- reaction NiCp(NO)* → Ni(Cp)* + NO* on Ni/Si-terminated NiSi(111) precovered with 5.2 Cl per nm², supercell area of 1.16 nm²: optB88-vdW//rev-vdW-DF2 (remark: the same calculation in rev-vdW-DF2 missed its lab check on clean surfaces' barriers; the layer rearranges into a higher form than its reference, and a lower one may exist; the search may have missed a lower arrangement of the layer) activation barrier from the adsorbed reactant 0.57 eV, energy of the transition state relative to the gas-phase reactant -1.31 eV, energy of the transition state less that on the clean surface, both relative to the gas 1.26 eV
- 4H-SiC, B_Si-O_C, 4H polytype, charge +1, Cs symmetry, local vibrational mode: the 2nd highest of 2, mostly of atoms other than the defect's B and O, in a phonon gap: DFT (r2SCAN) share of the mode's kinetic energy (on a C 1.64 Å from the defect's B, the higher in share of 2 such) 0.33, share of the mode's kinetic energy (on a C 1.63 Å from the defect's B) 0.11, share of the mode's kinetic energy (on a C 1.64 Å from the defect's B, the lower in share of 2 such) 0.10, share of the mode's kinetic energy (on the defect's B) 0.05, share of the mode's kinetic energy (on a nearby C, the higher in share of 2 such) 0.04, share of the mode's kinetic energy (on a nearby C, the lower in share of 2 such) 0.03
- adsorbed layer of CH3O on Al-terminated NiAl(100), supercell area of 1.0 nm²: optB88-vdW//rev-vdW-DF2 (remark: not checked against measurements) mean formation energy per adsorbate (1.0 per nm², against CH4(g), H2O(g) and H2(g)) -0.98 eV, mean formation energy per adsorbate (4.0 per nm², against CH4(g), H2O(g) and H2(g)) -0.92 eV, mean formation energy per adsorbate (6.0 per nm², against CH4(g), H2O(g) and H2(g)) -0.88 eV, mean formation energy per adsorbate (7.0 per nm², against CH4(g), H2O(g) and H2(g)) -0.83 eV, mean formation energy per adsorbate (8.0 per nm², against CH4(g), H2O(g) and H2(g)) -0.77 eV, mean formation energy per adsorbate (9.0 per nm², against CH4(g), H2O(g) and H2(g)) -0.69 eV
- the reaction ScCp3(g) + 5/2 SiH2Cl2(g) → ScSi(s) + 3 CpH(g) + 3/2 SiHCl3(g) + 1/2 HCl(g): optB88-vdW//rev-vdW-DF2 (remark: this method missed its lab check, putting depositions too far uphill) electronic reaction energy 1.96 eV, reaction free energy with each gas at 1 bar (200 °C) 0.95 eV, reaction free energy with each gas at 1 bar (300 °C) 0.73 eV, reaction free energy with each gas at 1 bar (400 °C) 0.51 eV
- adsorbate-free Cu(111), surface Cu atom (bonded to H and 9 Cu, and to N of the adsorbate; 0.2 Å above the adsorbate-free surface's top heavy atom) beside the adsorbed product of the step NH2* → NH* + H* (earlier: NH2 is adsorbed alone), at a coverage of 1.14/nm²: r2SCAN on r2SCAN+rVV10 geometries (remark: the product may have lower forms) Bader charge of Cu (ground state) 0.31 e, Bader charge of Cu (with the core hole, counting its charge) 0.79 e
- amorphous InGaO_x (In/Ga = 1/5), O atom (bonded to 3 Ga; 2.60 Å from the defect) at interstitial H (charge +1; as a hydroxyl; nearest metals Ga at 2.3 Å, In at 2.6 Å, Ga at 2.7 Å, In at 2.9 Å and In at 2.9 Å): DFT (r2SCAN) (remark: such values missed their lab check; a learned potential made the glass) quadrupole coupling C_Q of ¹⁷O 5.62 MHz, field-gradient asymmetry η 0.76
- the reactant complex of the gas-phase ligand exchange WH2Cp2 + BCl3 → WHCp2Cl + BHCl2, singlet: ωB97X-D3(BJ) B-H distance (bond that the reaction forms) 1.32 Å, B-H Mayer bond order (bond that the reaction forms) 0.45
- quartz-type GeO2, Al_Ge, spin state with total moment 2 μB for defect charge +1 and 1 μB for defect charge 0, metastable form of the defect at charge 0: DFT (r2SCAN) (remark: one charge would lose its carrier to a band) mass-weighted displacement ΔQ between the charge states (+1/0) 1.51 amu^½ Å, largest displacement of an atom between the charge states (+1/0) 0.12 Å
- C in Fd-3m, N on C's site next to Si on C's site, charge -1, Cs symmetry, atom: the defect's N, with 2 C and 1 Si as neighbours: DFT (r2SCAN) single-atom (Einstein) wavenumber (stiffest axis, with all other atoms held) 1142 cm-1, single-atom (Einstein) wavenumber (middle axis, with all other atoms held) 1127 cm-1, single-atom (Einstein) wavenumber (softest axis, with all other atoms held) 601 cm-1
- O vacancy with added H near the amorphous SiO2/amorphous InGaZnO4 interface (model 2), 6.6 Å from interface 1 on the amorphous InGaZnO4 side: hybrid DFT (HSE06) (remark: one site in one model; the defect moves or rebonds away from this site; a lower structure may be missing; the passivant doesn't stay bonded at the defect; an unsure charge correction; its depth differs with its charge; not checked against measurements) passivation reaction energy (negative if exothermic) exchanging atoms with H2 molecules (Fermi level at mid-gap of amorphous InGaZnO4) -1.63 eV
- layered hexagonal (held flat) AlN with Mg on 25% of the cation sites and Hf on 25% of the cation sites, with the dopants confined to every second basal plane, no external stress, supercell composition Al24Mg12Hf12N48: HSE06 on r2SCAN+rVV10 geometries (remark: not checked against measurements) highest filled level relative to the wurtzite phase's (aligned at the anions) -0.19 eV, lowest empty level relative to the wurtzite phase's (aligned at the anions) 0.42 eV
- MgO(100) (clean surface), surface Mg atom (bonded to 5 O, and to F of the adsorbate; level with the adsorbate-free surface's top heavy atom) beside intact adsorbed XeF2, at a coverage of 0.71/nm²: r2SCAN ΔSCF on r2SCAN+rVV10 geometries (remark: its lab check passed, but had no case like this; at best metastable, as a reacted form is lower) core-level Mg 2p3/2 binding-energy shift (relative to the substrate's own line) 0.54 eV, initial-state part of the Mg 2p3/2 shift (relative to the substrate's own line) 0.34 eV, final-state (screening) part of the Mg 2p3/2 shift (relative to the substrate's own line) 0.20 eV
- hydrogen interstitial defect in amorphous In-Ga-Zn oxide of metal composition In:Ga:Zn = 1:4:1, 174-atom cell, configuration 6, Fermi energy at the conduction band edge, ½H2 reference: DFT (r2SCAN) (remark: a learned potential made the glass; the activation energy is too high, to judge by measurements) lowest formation energy plus long-range migration barrier (charge +1) 0.39 eV
- low-cristobalite SiO2 (101) facet terminated by single silanols at 4.9/nm², C atom (in a molecule with no bond to the surface; bonded to 3 H and C; one of 3 alike) of intact adsorbed AsEt3, at a coverage of 0.61/nm²: r2SCAN ΔSCF on r2SCAN+rVV10 geometries (remark: its lab check passed, but had no case like this) core-level C 1s binding energy (from the vacuum level of the adsorbate-free surface, calibrated to one measured line) 290.15 eV
- gaseous CdH, name: cadmium monohydride: binary-encounter-Bethe (BEB) theory on G0W0 levels//ωB97X-D3(BJ) (remark: not checked against measurements) total electron-impact ionization cross section at 8 eV 0.110 Å², total electron-impact ionization cross section at 10 eV 0.521 Å², total electron-impact ionization cross section at 12 eV 1.02 Å², total electron-impact ionization cross section at 15 eV 1.81 Å², total electron-impact ionization cross section at 20 eV 2.86 Å², total electron-impact ionization cross section at 30 eV 4.37 Å²
- bilayer of GaSe-type GaInSe2 (Se-Ga-In-Se from the bottom) on GaSe-type GaInSe2 (Se-In-Ga-Se from the bottom) midway between AbbA BccB and AbbA CaaC stacking, sites labeled bottom to top, uppercase for anions and lowercase for cations: DFT (LDA) (remark: not checked against measurements) energy relative to AbbA BccB stacking 19.51 meV per unit cell, interlayer spacing between the facing atomic planes 3.152 Å
- the reaction cyclo[CH(SiI3)CHCHCHCH]* → cyclo[CH(SiI2)CHCHCHCH]* + I* on Co/Si-terminated CoSi2(110): harmonic transition-state theory on r2SCAN+rVV10//rev-vdW-DF2 (remark: the same calculation in rev-vdW-DF2 missed its lab check on barriers; DFT didn't follow the whole path) log10 of the forward rate constant in s⁻¹ (200 °C) 7.9, log10 of the forward rate constant in s⁻¹ (300 °C) 8.8, log10 of the forward rate constant in s⁻¹ (400 °C) 9.5, log10 of the backward rate constant in s⁻¹ (300 °C, per site at unit coverages) -6.0, log10 of the reaction probability per collision from the gas (300 °C) 0.0
- a-In–Ga–Zn–O with cation ratio In:Ga:Zn = 10:1:1, O atom (neighbours In at 2.10 Å (which has 4 O), In at 2.11 Å (6 O), In at 2.12 Å (5 O), Zn at 2.49 Å (5 O); 3.54 Å from the defect) at an O vacancy holding one H (charge 0; as H on metal; the missing O was bonded to 2 In and 1 Ga; nearest metals In at 2.1 Å, Ga at 2.2 Å, In at 2.4 Å, Zn at 3.8 Å and In at 3.9 Å): HSE06 on r2SCAN geometries (remark: a learned potential made the glass; it may ionize in a larger cell; this form is never the stable one in HSE06) net s spin on the atom (in its PAW sphere) 0.006 electrons, net p spin on the atom (in its PAW sphere) 0.062 electrons
- Si0.5Ge0.5(001)/SiO2 interface with Si0.5Ge0.5 pseudomorphically strained to Si, Si dangling bond (backed by two Si and one Ge, a centre of the Pb family) near the interface, 0.9 Å into the Si0.5Ge0.5 from interface 1, total charge 0, reaction: Si-H + HF → Si-F + H2: HISS (remark: one path at one site in one model; not checked against measurements) energy of the initial state relative to the neutral passivated site alone and HF in the gas -0.21 eV, energy of the transition state relative to the neutral passivated site alone and HF in the gas 1.54 eV, reaction energy from separated reactants to separated products -0.81 eV
- reaction Si2H6* → SiH3SiH2* + H* on Si-terminated NbSi2(10-12) precovered with 7.8 CH3O per nm², supercell area of 1.53 nm²: optB88-vdW//rev-vdW-DF2 (remark: the same calculation in rev-vdW-DF2 missed its lab check on clean surfaces' barriers; the surface itself rearranges; an adsorbed state may be short-lived; it may split as it lands; the barrier may be far too high, as the top wasn't joined to the reactant; no saddle, as the path falls straight to the products) energy of the proposed path's top above the adsorbed reactant 1.31 eV
- gaseous SnMe3(NHMe), name: trimethyl(methylamido)tin: binary-encounter-Bethe (BEB) theory on G0W0 levels//ωB97X-D3(BJ) (remark: not checked against measurements) total electron-impact ionization cross section at 10 eV 0.264 Å², total electron-impact ionization cross section at 12 eV 1.15 Å², total electron-impact ionization cross section at 15 eV 3.16 Å², total electron-impact ionization cross section at 20 eV 7.94 Å², total electron-impact ionization cross section at 30 eV 14.4 Å², total electron-impact ionization cross section at 50 eV 19.2 Å²
- hydroxylated anatase TiO2(001), with 4.7 terminal OH per nm², C atom (in C4H12NSi; bonded to 3 H and C; one of 2 alike) of the adsorbed product of the step O-H* + SiH2(NEt2)2 → O-SiH2(NEt2)* + HNEt2, coverage 0.78 per nm²: HSE06 ΔSCF on r2SCAN+rVV10 geometries (remark: its lab check passed, but had no case like this; the real surface's full reconstruction is left out; the product may have lower forms) core-level C 1s binding energy (from the vacuum level of the adsorbate-free surface, calibrated to one measured line) 289.85 eV
- an N dangling bond (backed by two Si) with added F near the interface of Si3N4 on the polar faces of GaN, 2.5 Å into the amorphous Si3N4 from interface 2, the N face, (000-1), of GaN against Si3N4: hybrid DFT (HSE06) (remark: one site in one model; the site was built around H, so may be tight; a lower structure may be missing; the passivant doesn't stay bonded at the defect; the defect moves or rebonds away from this site; not checked against measurements) passivation reaction energy (negative if exothermic) exchanging atoms with F2 molecules (Fermi level at mid-gap of GaN) -4.85 eV, passivation reaction energy (negative if exothermic) from HF, releasing 1/2 H2 (Fermi level at mid-gap of GaN) -1.94 eV
- tetragonal PbZr0.5Ti0.5O3(001) thin film (space group P4mm) with palladium (001) top and bottom electrodes shorted together, 16 cation planes thick, ending in (Zr,Ti)O2 below and PbO above, ordered alloy, fcc Pd strained to fit the film, single domain, at the top electrode: spin-polarized r2SCAN+rVV10 on geometries relaxed without spin (remark: the same calculation in r2SCAN+rVV10 missed its lab check; sensitive to the k-mesh; sensitive to spin; an interface reacted; includes any change in the interface's bonding) change in the electron barrier on polarization switching (pointing away from the electrode minus toward it) -0.27 eV